Relaxed structures from a DFT study of Fe on Al's site at the perfect basal screw dislocation in AlN (P63mc)

They can include metastable forms and reference structures, such as a clean host or a free molecule. Learned potentials proposed many of the starting structures, and made any amorphous part.

The defect in the dipole's cell (Al287FeN288, charge -1, net moment 4 μB), relaxed in r2SCAN:
576
Lattice="16.2484 -14.9327 1.5532 16.1962 14.9327 -1.5536 0 0 12.4276" pbc="T T T"
N 22.718 7.193 -0.67
Al 10.13 7.759 -0.597
Al 20.929 7.769 -0.478
N 20.932 9.67 -0.456
Al 11.93 10.241 -0.453
N 20.926 4.719 -0.368
Al 11.942 5.278 -0.383
N 11.926 7.173 -0.437
N 17.322 7.183 -0.363
Al 15.529 7.768 -0.358
N 15.529 9.662 -0.363
Al 17.323 10.254 -0.357
N 15.535 4.689 -0.275
Al 17.329 5.286 -0.285
N 17.32 12.15 -0.291
Al 15.526 12.74 -0.269
N 11.927 2.186 -0.157
Al 20.943 2.815 -0.21
N 17.316 2.201 -0.105
Al 15.531 2.791 -0.122
N 15.562 -0.295 0.127
Al 17.351 0.304 0.108
N 20.968 -0.287 0.205
Al 11.96 0.284 0.163
N 25.499 2.132 0.195
N 3.774 2.196 0.179
Al 29.053 2.79 0.159
N 17.356 -2.781 0.298
Al 15.565 -2.193 0.27
Al 22.74 0.394 0.267
N 11.967 -2.799 0.358
Al 20.97 -2.182 0.399
N 10.2 -0.314 0.353
Al 10.178 -2.201 0.502
Al 7.442 2.782 0.517
N 10.169 -5.267 0.616
Al 22.761 -4.674 0.632
N 22.752 -2.782 0.61
N 7.44 4.678 0.582
Al 25.438 5.276 0.578
N 26.383 -5.279 0.932
Al 6.535 -4.684 0.932
N 9.214 7.164 0.941
Al 23.643 7.74 0.871
N 6.522 -2.779 0.959
N 23.654 4.81 0.965
Al 9.225 5.267 0.954
Al 26.391 -2.196 1.051
N 20.018 7.19 1.096
Al 12.834 7.763 1.124
N 12.836 9.654 1.108
Al 20.022 10.251 1.114
N 28.182 -2.803 1.192
Al 4.731 -2.206 1.17
N 26.416 -0.324 1.204
N 9.177 2.181 1.239
Fe 23.669 2.819 1.224
N 12.846 4.684 1.198
Al 20.025 5.29 1.188
N 14.628 7.175 1.196
Al 18.225 7.77 1.181
N 18.225 9.667 1.188
Al 14.627 10.25 1.191
Al 6.481 0.316 1.302
N 18.228 4.699 1.276
Al 14.638 5.279 1.262
N 14.628 12.145 1.268
Al 18.223 12.737 1.27
N 4.719 -0.307 1.369
N 31.777 -0.296 1.427
Al 28.163 0.298 1.385
N 14.625 2.194 1.448
N 20.003 2.206 1.392
Al 12.839 2.789 1.382
Al 18.225 2.798 1.422
Al 1.116 0.299 1.454
N 14.654 -12.736 1.658
Al 18.241 -12.138 1.691
N 12.876 -0.305 1.732
N 18.255 -0.293 1.686
Al 14.656 0.294 1.662
Al 20.047 0.315 1.708
N 28.138 2.196 1.698
N 18.259 -10.239 1.835
Al 14.665 -9.653 1.84
N 14.664 -2.788 1.839
Al 18.262 -2.19 1.843
Al 4.682 2.802 1.775
Al 26.316 2.792 1.798
N 12.878 -10.244 1.896
Al 20.05 -9.644 1.926
N 14.663 -7.755 1.909
Al 18.257 -7.163 1.93
N 18.261 -5.27 1.924
Al 14.664 -4.684 1.916
N 20.049 -2.79 1.944
Al 12.871 -2.201 1.884
Al 9.223 0.266 1.899
N 6.436 2.17 1.936
N 20.052 -7.752 2.019
Al 12.866 -7.17 1.978
N 12.871 -5.275 1.995
Al 20.058 -4.681 1.999
N 23.715 -0.295 1.994
N 9.239 -2.784 2.099
N 26.376 4.686 2.082
Al 6.506 5.266 2.124
N 9.254 -7.744 2.152
Al 23.669 -7.174 2.239
N 23.675 -5.276 2.21
Al 9.248 -4.69 2.188
Al 23.675 -2.181 2.176
N 7.455 -5.274 2.459
Al 25.468 -4.683 2.47
Al 7.455 -2.198 2.5
Al 22.723 5.28 2.537
N 22.715 7.189 2.463
Al 10.13 7.759 2.51
N 25.457 -2.79 2.561
N 10.156 4.677 2.555
Al 20.927 7.77 2.633
N 3.818 -2.784 2.724
N 7.502 -0.301 2.709
N 20.924 4.706 2.747
Al 11.942 5.278 2.724
N 11.927 7.173 2.67
N 17.322 7.182 2.744
Al 15.529 7.767 2.749
N 15.53 9.662 2.744
N 20.932 9.67 2.651
Al 11.929 10.243 2.653
Al 17.324 10.253 2.75
Al 29.081 -2.195 2.771
Al 25.43 0.283 2.753
Al 10.152 2.791 2.78
N 15.535 4.689 2.832
Al 17.329 5.285 2.821
N 17.321 12.15 2.816
Al 15.527 12.74 2.837
N 29.09 -0.301 2.921
N 22.573 2.11 2.901
N 11.927 2.186 2.949
Al 20.886 2.801 2.93
N 2.024 -0.296 2.981
Al 3.806 0.304 2.971
Al 30.866 0.298 2.997
N 17.316 2.2 3.001
Al 15.53 2.791 2.983
N 17.342 -12.735 3.22
Al 15.551 -12.142 3.228
N 15.56 -0.296 3.233
Al 17.349 0.301 3.214
N 20.92 -0.329 3.319
Al 11.96 0.284 3.269
N 3.774 2.196 3.286
Al 29.046 2.792 3.259
N 15.567 -10.243 3.379
Al 17.356 -9.649 3.395
N 17.356 -2.784 3.404
Al 15.564 -2.194 3.377
Al 22.684 0.302 3.412
N 25.388 2.184 3.403
N 20.958 -10.233 3.479
Al 11.961 -9.657 3.476
N 11.959 -7.755 3.538
N 17.357 -7.754 3.475
Al 15.562 -7.166 3.465
N 15.565 -5.271 3.47
Al 17.36 -4.679 3.468
N 11.966 -2.8 3.465
Al 20.95 -2.209 3.506
N 10.201 -0.314 3.459
Al 20.961 -7.167 3.59
N 20.965 -5.271 3.573
Al 11.963 -4.693 3.556
Al 10.178 -2.201 3.607
Al 7.443 2.783 3.624
Al 10.16 -7.173 3.695
N 10.167 -5.271 3.728
Al 22.76 -4.674 3.739
N 22.745 -2.779 3.719
N 7.44 4.678 3.688
Al 25.439 5.262 3.682
N 22.753 -7.769 3.767
N 26.383 -5.279 4.039
Al 6.535 -4.684 4.035
N 9.214 7.165 4.048
Al 23.642 7.763 3.981
N 6.522 -2.779 4.066
N 23.657 4.683 4.086
Al 9.225 5.267 4.061
Al 26.39 -2.191 4.154
Al 23.647 2.773 4.198
N 20.016 7.188 4.205
Al 12.833 7.764 4.23
N 12.836 9.655 4.215
Al 20.023 10.251 4.221
N 28.18 -2.799 4.298
Al 4.731 -2.206 4.277
N 26.413 -0.309 4.302
N 9.178 2.181 4.345
N 12.846 4.684 4.305
Al 20.02 5.292 4.297
N 14.628 7.176 4.303
Al 18.224 7.77 4.289
N 18.226 9.667 4.295
Al 14.628 10.25 4.298
Al 6.481 0.317 4.408
N 18.224 4.699 4.385
Al 14.637 5.28 4.369
N 14.629 12.145 4.374
Al 18.224 12.737 4.376
N 4.72 -0.307 4.476
N 31.777 -0.295 4.532
Al 28.171 0.291 4.489
N 19.969 2.197 4.522
Al 12.839 2.789 4.489
Al 18.205 2.799 4.539
Al 1.117 0.3 4.56
N 14.625 2.194 4.555
N 14.648 -12.735 4.763
Al 18.241 -12.137 4.797
N 12.875 -0.305 4.839
N 18.24 -0.299 4.799
Al 14.655 0.293 4.769
Al 20.024 0.307 4.818
N 28.15 2.192 4.805
N 18.259 -10.239 4.941
Al 14.662 -9.653 4.946
N 14.663 -2.788 4.946
Al 4.683 2.802 4.881
N 12.874 -10.243 5.004
Al 20.05 -9.643 5.033
N 14.662 -7.756 5.017
Al 18.256 -7.163 5.037
N 18.259 -5.27 5.032
Al 14.663 -4.684 5.022
Al 12.87 -2.201 4.99
Al 18.255 -2.194 4.953
Al 9.223 0.266 5.005
N 6.436 2.17 5.043
Al 26.371 2.798 4.952
N 20.051 -7.751 5.126
Al 12.865 -7.17 5.083
N 12.871 -5.276 5.102
Al 20.055 -4.683 5.111
N 20.043 -2.792 5.062
N 23.715 -0.3 5.1
N 9.239 -2.781 5.206
N 26.38 4.687 5.192
Al 6.506 5.266 5.231
N 9.239 -7.761 5.263
Al 23.669 -7.172 5.346
N 23.676 -5.272 5.317
Al 9.249 -4.684 5.295
Al 23.675 -2.187 5.287
N 7.456 -5.263 5.568
Al 25.469 -4.681 5.576
Al 7.455 -2.197 5.607
Al 22.727 5.268 5.649
N 22.724 7.173 5.56
Al 10.13 7.76 5.617
N 25.46 -2.785 5.666
N 10.155 4.677 5.662
Al 20.932 7.765 5.738
N 3.819 -2.785 5.831
N 7.502 -0.3 5.816
Al 11.942 5.279 5.83
N 11.926 7.174 5.777
N 20.936 9.666 5.757
Al 11.93 10.244 5.76
Al 29.083 -2.196 5.878
Al 25.439 0.284 5.86
N 22.653 2.178 5.9
Al 10.152 2.791 5.887
N 15.534 4.689 5.939
N 20.927 4.706 5.851
Al 17.327 5.286 5.93
N 17.321 7.182 5.851
Al 15.528 7.768 5.856
N 15.53 9.662 5.851
Al 17.324 10.253 5.857
N 17.322 12.15 5.922
Al 15.528 12.739 5.944
N 29.094 -0.302 6.026
Al 20.904 2.802 6.02
N 2.025 -0.296 6.087
Al 3.807 0.305 6.077
Al 30.871 0.296 6.103
N 11.927 2.187 6.056
N 17.307 2.199 6.116
Al 15.525 2.791 6.094
N 17.343 -12.735 6.326
Al 15.552 -12.141 6.331
N 15.556 -0.297 6.343
Al 17.342 0.302 6.326
N 20.939 -0.303 6.421
Al 11.96 0.285 6.377
N 3.775 2.196 6.392
Al 29.062 2.794 6.367
N 15.567 -10.243 6.484
Al 17.356 -9.648 6.502
N 17.353 -2.783 6.515
Al 15.562 -2.194 6.485
Al 22.704 0.332 6.51
N 25.404 2.196 6.5
N 20.958 -10.233 6.586
Al 11.967 -9.65 6.583
N 11.958 -7.752 6.644
N 17.357 -7.753 6.582
Al 15.562 -7.165 6.571
N 15.565 -5.27 6.577
Al 17.359 -4.678 6.577
N 11.966 -2.8 6.572
Al 20.956 -2.196 6.613
N 10.201 -0.313 6.566
Al 20.961 -7.167 6.698
N 20.966 -5.271 6.682
Al 11.963 -4.693 6.662
Al 10.178 -2.199 6.715
Al 7.442 2.783 6.731
Al 10.158 -7.174 6.8
N 10.166 -5.272 6.832
Al 22.76 -4.673 6.848
N 22.746 -2.778 6.828
N 7.44 4.678 6.795
Al 25.448 5.272 6.798
N 22.754 -7.768 6.874
N 26.383 -5.277 7.145
Al 6.535 -4.677 7.144
Al 23.643 7.76 7.085
N 6.521 -2.776 7.173
N 23.668 4.695 7.192
Al 9.225 5.267 7.168
N 9.214 7.165 7.155
Al 26.393 -2.19 7.262
Al 23.669 2.793 7.299
N 20.018 7.188 7.309
Al 12.833 7.764 7.337
N 12.837 9.655 7.321
Al 20.024 10.25 7.328
N 28.182 -2.799 7.405
Al 4.73 -2.204 7.384
N 26.419 -0.306 7.404
N 12.845 4.684 7.412
Al 20.023 5.292 7.404
N 14.627 7.176 7.41
Al 18.225 7.77 7.395
N 18.227 9.667 7.402
Al 14.629 10.25 7.404
Al 6.481 0.318 7.515
N 9.178 2.181 7.452
N 18.227 4.699 7.49
Al 14.636 5.28 7.476
N 14.631 12.144 7.481
Al 18.223 12.737 7.484
N 4.719 -0.305 7.583
N 31.781 -0.296 7.637
Al 28.178 0.292 7.595
N 19.993 2.204 7.616
Al 12.837 2.789 7.596
Al 18.216 2.799 7.642
Al 1.12 0.299 7.666
N 14.622 2.194 7.664
N 14.656 -12.736 7.868
Al 18.243 -12.137 7.903
N 12.874 -0.305 7.947
N 18.249 -0.293 7.904
Al 14.654 0.294 7.878
Al 20.035 0.315 7.927
N 28.162 2.193 7.905
N 18.26 -10.238 8.047
Al 4.682 2.802 7.988
N 12.878 -10.242 8.108
Al 14.666 -9.651 8.053
Al 20.05 -9.643 8.139
N 14.662 -7.754 8.123
Al 18.258 -7.161 8.144
N 18.261 -5.267 8.139
Al 14.664 -4.683 8.13
N 14.663 -2.788 8.055
Al 12.87 -2.201 8.098
Al 18.258 -2.19 8.06
Al 9.223 0.267 8.113
N 6.436 2.171 8.15
Al 26.384 2.802 8.06
N 20.052 -7.751 8.233
Al 12.866 -7.167 8.19
N 12.871 -5.274 8.208
Al 20.058 -4.677 8.218
N 20.048 -2.782 8.168
N 23.719 -0.288 8.198
N 9.239 -2.781 8.312
N 26.389 4.691 8.299
Al 6.506 5.266 8.338
N 9.243 -7.756 8.371
N 23.676 -5.273 8.424
Al 9.25 -4.684 8.401
Al 23.676 -2.178 8.394
Al 23.669 -7.172 8.453
N 7.455 -5.266 8.672
Al 25.469 -4.679 8.682
Al 7.455 -2.195 8.714
N 22.725 7.177 8.663
Al 10.13 7.76 8.724
N 25.46 -2.784 8.771
N 10.155 4.677 8.769
Al 22.732 5.272 8.757
Al 20.932 7.765 8.845
N 3.819 -2.785 8.937
N 7.502 -0.299 8.923
Al 11.941 5.279 8.938
N 11.926 7.174 8.884
N 20.936 9.667 8.864
Al 11.931 10.243 8.867
Al 29.086 -2.196 8.985
Al 25.448 0.288 8.967
N 22.672 2.195 8.959
Al 10.152 2.791 8.995
N 15.534 4.689 9.045
N 20.93 4.713 8.957
Al 17.327 5.287 9.035
N 17.321 7.183 8.956
Al 15.528 7.768 8.962
N 15.53 9.662 8.958
Al 17.324 10.254 8.963
N 17.321 12.15 9.029
N 29.101 -0.303 9.13
Al 20.917 2.81 9.123
Al 15.527 12.74 9.052
N 2.024 -0.296 9.196
Al 3.806 0.306 9.185
Al 30.875 0.297 9.209
N 11.926 2.187 9.164
N 17.312 2.201 9.218
Al 15.528 2.791 9.199
N 17.347 -12.735 9.432
Al 15.56 -12.14 9.437
N 15.56 -0.295 9.449
Al 17.349 0.304 9.433
N 20.951 -0.293 9.527
Al 11.96 0.285 9.484
N 3.775 2.197 9.499
Al 29.076 2.798 9.469
N 15.57 -10.242 9.59
Al 17.359 -9.647 9.608
N 17.356 -2.781 9.622
Al 15.564 -2.193 9.592
Al 22.717 0.351 9.623
N 25.415 2.195 9.58
N 20.958 -10.233 9.693
Al 11.973 -9.646 9.691
N 17.358 -7.752 9.689
Al 15.563 -7.163 9.678
N 15.567 -5.269 9.684
Al 17.361 -4.676 9.684
N 11.966 -2.799 9.679
Al 20.963 -2.187 9.722
N 10.2 -0.313 9.674
N 11.961 -7.749 9.75
Al 20.962 -7.165 9.805
N 20.967 -5.269 9.788
Al 11.964 -4.692 9.769
Al 10.178 -2.199 9.822
Al 7.442 2.783 9.838
Al 10.161 -7.17 9.909
N 10.167 -5.269 9.938
N 22.749 -2.777 9.933
N 7.44 4.678 9.902
Al 25.45 5.274 9.906
N 22.754 -7.768 9.98
Al 22.761 -4.671 9.954
Al 23.644 7.765 10.19
N 26.384 -5.278 10.251
Al 6.535 -4.677 10.25
N 6.521 -2.775 10.279
N 23.671 4.7 10.292
Al 9.225 5.267 10.275
N 9.214 7.165 10.262
Al 26.397 -2.192 10.367
Al 23.677 2.792 10.409
N 20.015 7.19 10.414
Al 12.834 7.763 10.444
N 12.836 9.654 10.429
Al 20.023 10.25 10.434
N 28.186 -2.801 10.511
Al 4.73 -2.204 10.491
N 26.434 -0.314 10.499
N 12.846 4.684 10.518
Al 20.02 5.293 10.51
N 14.628 7.176 10.517
Al 18.224 7.771 10.501
N 18.225 9.667 10.508
Al 14.627 10.251 10.512
Al 6.481 0.317 10.623
N 9.177 2.181 10.56
N 18.224 4.702 10.596
Al 14.637 5.28 10.583
N 14.629 12.145 10.589
Al 18.223 12.737 10.591
N 4.719 -0.305 10.69
N 31.778 -0.296 10.748
Al 28.186 0.294 10.698
N 19.99 2.214 10.713
Al 12.839 2.789 10.703
Al 18.219 2.802 10.746
Al 1.117 0.299 10.775
N 14.625 2.195 10.77
N 14.666 -12.736 10.972
Al 18.242 -12.137 11.011
N 18.258 -0.29 11.01
Al 14.655 0.295 10.984
Al 20.047 0.328 11.035
N 28.186 2.193 10.997
N 12.876 -0.304 11.053
Al 4.682 2.802 11.096
Al 26.404 2.789 11.147
N 12.884 -10.238 11.213
N 18.259 -10.239 11.155
Al 14.67 -9.649 11.16
Al 20.05 -9.644 11.246
N 14.665 -7.753 11.23
N 18.263 -5.266 11.246
Al 14.665 -4.683 11.236
N 14.664 -2.787 11.161
Al 12.871 -2.201 11.205
Al 18.263 -2.187 11.167
Al 9.223 0.266 11.22
N 20.052 -7.752 11.339
Al 12.868 -7.167 11.298
Al 18.259 -7.161 11.251
N 12.872 -5.273 11.315
Al 20.06 -4.674 11.325
N 20.052 -2.779 11.274
N 23.741 -0.301 11.296
N 6.436 2.17 11.257
N 9.239 -2.779 11.419
N 26.391 4.689 11.401
Al 6.506 5.265 11.445
N 9.245 -7.752 11.476
N 23.677 -5.274 11.53
Al 9.251 -4.682 11.508
Al 23.682 -2.179 11.501
Al 23.669 -7.173 11.56
N 7.457 -5.261 11.777
Al 25.47 -4.681 11.789
Al 7.455 -2.197 11.822
N 25.465 -2.788 11.878
N 10.155 4.677 11.875
Al 22.727 5.282 11.854
N 3.818 -2.785 12.044
N 7.502 -0.3 12.03
N 22.664 2.18 11.972
Al 29.081 -2.195 12.094
Al 25.472 0.294 12.06
Al 10.152 2.791 12.101
N 29.091 -0.301 12.244
N 2.024 -0.296 12.303
Al 3.806 0.305 12.293
Al 30.867 0.297 12.32
N 17.345 -12.735 12.541
Al 15.554 -12.141 12.549
N 15.568 -10.243 12.699
Al 17.358 -9.648 12.716
N 20.958 -10.233 12.8
Al 11.972 -9.649 12.797
N 17.358 -7.753 12.795
Al 15.563 -7.165 12.786
N 15.566 -5.27 12.791
Al 17.36 -4.676 12.79
N 11.963 -7.75 12.856
Al 20.962 -7.168 12.911
N 20.968 -5.274 12.892
Al 11.964 -4.692 12.876
Al 10.164 -7.168 13.015
N 22.754 -7.77 13.087
